TASK predicts that an O vacancy close to the o-HfO2(100)/a-SiO2 heterointerface (5.7 Å into the orthorhombic HfO2 from interface 2, at a site bonded to 3 Hf) (remark: one site in one model; shallow levels aren't counted; a nearby site is lower; a lower state of another sort isn't counted) has a most stable charge state for E_F at the valence band maximum of orthorhombic HfO2 of 2 e and a stable charge state (E_F at CBM of orthorhombic HfO2) of -2 e.

DFT (r2SCAN) predicts that an O vacancy close to the o-HfO2(100)/a-Al2O3 heterointerface (5.1 Å into the amorphous Al2O3 from interface 2, at a site bonded to 3 Al) (remark: one site in one model; shallow levels aren't counted; a lower structure may be missing) has a most stable charge state for E_F at the valence band maximum of orthorhombic HfO2 of 2 e and a stable charge state (E_F at CBM of orthorhombic HfO2) of 0.00 e.